First-principles data

the reactant complex of the gas-phase ligand exchange SiHI2CH3 + Al(CH3)3 → SiI2(CH3)2 + AlH(CH3)2, singlet
functional: PBE0-D3(BJ)//ωB97X-D3(BJ)
remark: not checked against measurements
ΔH(298 K) relative to separated reactants: -30.8 kJ mol⁻¹

encounter complex in the gas-phase protolytic reaction of Ti(CH3O)2I2 with CH3OH yielding Ti(CH3O)3I and HI, singlet spin state
functional: r²SCAN-D4//ωB97X-D3(BJ)
remark: not checked against measurements
ΔH(298 K) relative to separated reactants: -54.5 kJ mol⁻¹

reactant complex of the gas-phase reaction Hf(MeCp)2(CH3)2 + HOSiH2OSiH2OH → Hf(OSiH2OSiH2OH)(MeCp)2(CH3) + CH4, singlet; path: direct proton transfer from the second OH; second reactant: a molecular model of a pair of neighbouring silanols; surface modeled: silica
functional: PBE0-D3(BJ)//ωB97X-D3(BJ)
remark: not checked against measurements
ΔH(298 K) relative to separated reactants: -33.9 kJ mol⁻¹

entrance-channel complex of the gas-phase Mo(CH2CHCHCH2)2 + CH3CH2I → Mo(CH2CHCHCH2)2(C2H5)I oxidative addition, S = 1
functional: PW6B95-D3(BJ)//ωB97X-D3(BJ)
remark: not checked against measurements
ΔH(298 K) relative to separated reactants: -56.3 kJ mol⁻¹

the reactant complex of the gas-phase ligand exchange ScHCl2 + BH3 → ScH2Cl + BH2Cl, singlet
functional: PBE0-D3(BJ)//ωB97X-D3(BJ)
remark: not checked against measurements
ΔH(298 K) relative to separated reactants: -253.3 kJ mol⁻¹

entrance-channel complex of the gas-phase SnCl2 + AlH(CH3)2 → SnHCl + Al(CH3)2Cl exchange reaction, singlet spin state
functional: PBE0-D3(BJ)//ωB97X-D3(BJ)
remark: not checked against measurements
ΔH(298 K) relative to separated reactants: -86.0 kJ mol⁻¹

the reactant complex of the gas-phase ligand exchange Ni(Me-amd)2 + AlH3 → NiH(Me-amd) + AlH2(Me-amd), singlet; Me-amd: N,N'-dimethylacetamidinate
functional: PW6B95-D3(BJ)//ωB97X-D3(BJ)
remark: not checked against measurements; spin-contaminated
ΔH(298 K) relative to separated reactants: -141.7 kJ mol⁻¹

post-reaction adduct of the vapor-phase protonolysis Sb(N(CH3)2)3 + CH3OH → Sb(N(CH3)2)2(CH3O) + HN(CH3)2, singlet spin state
functional: ωB97M-V//ωB97X-D3(BJ)
remark: not checked against measurements
ΔH(298 K) relative to separated reactants: -61.5 kJ mol⁻¹

entrance-channel complex of the gas-phase GeH2Cl2 + AlH3 → GeH3Cl + AlH2Cl exchange reaction, singlet spin state
functional: PW6B95-D3(BJ)//ωB97X-D3(BJ)
remark: not checked against measurements
ΔH(298 K) relative to separated reactants: -45.2 kJ mol⁻¹

product complex of the gas-phase ligand exchange MoCp2Cl2 + Al(CH3)3 → Mo(CH3)Cp2Cl + Al(CH3)2Cl, singlet spin state
functional: PBE0-D3(BJ)//ωB97X-D3(BJ)
remark: not checked against measurements; spin-contaminated
ΔH(298 K) relative to separated reactants: -162.5 kJ mol⁻¹

entrance-channel complex of the gas-phase NiCl2 + HI → NiHCl2I oxidative addition, S = 1
functional: ωB97M-V//ωB97X-D3(BJ)
remark: not checked against measurements
ΔH(298 K) relative to separated reactants: -41.5 kJ mol⁻¹

reactant complex of the gas-phase abstraction Rh(EtCp)(cod) + H → Rh(cyclo[CH2CH2CHCHCH2CHCHCH])(EtCp) + H2, doublet; cod: 1,5-cyclooctadiene
functional: ωB97M-V//ωB97X-D3(BJ)
remark: not checked against measurements
ΔH(298 K) relative to separated reactants: 0.6 kJ mol⁻¹